{"compound": "GdFe4B", "space_group": "No. 191", "method": "DFT-r2SCAN", "calculated energy band gap [eV]": 0.00}
{"compound": "barium samarium niobate", "space_group": "No. 225", "method": "DFT-r2SCAN", "Pugh ratio (K/G)": 1.96, "compressional wave velocity [km s⁻¹]": 6.13, "transverse wave speed cT [km s⁻¹]": 3.38, "mean acoustic wave velocity [km s⁻¹]": 3.77, "θD [K]": 448, "κL,min [W/m·K]": 1.1}
{"compound": "2H-tungsten disulfide", "space_group": "No. 194", "method": "DFT-HSE06", "calculated energy band gap [eV]": 1.66, "experiment": "band gap 1.35 eV (2H, single crystal, 300 K, indirect, optical absorption)"}
{"compound": "ScWTcOs", "space_group": "No. 216", "method": "DFT-r2SCAN", "unscreened Drude plasma energy [eV]": 3.26, "lowest volume plasmon energy Ep [eV]": 15.87, "solar absorptivity of the opaque material [%]": 42, "visible light transmittance of a 10 nm film [%]": 9, "interband ε2 averaged over 800–2500 nm": 30}
{"compound": "NbCoGa", "space_group": "P-62m", "method": "DFT-r2SCAN", "V/N [Å³ per atom]": 14.1}
{"compound": "NbCu3Zn2", "space_group": "P4/mmm", "method": "DFT-r2SCAN", "ε′(633 nm)": -7.9, "dielectric loss factor ε″ at 633 nm wavelength": 7.4}
{"compound": "Ti2Au3Zn3", "space_group": "No. 160", "method": "DFT-r2SCAN", "V/N [Å³ per atom]": 15.8}
{"compound": "mullite-type YMn2O5", "method": "r2SCAN+U", "magnetic moment [μB/atom]": 0.00}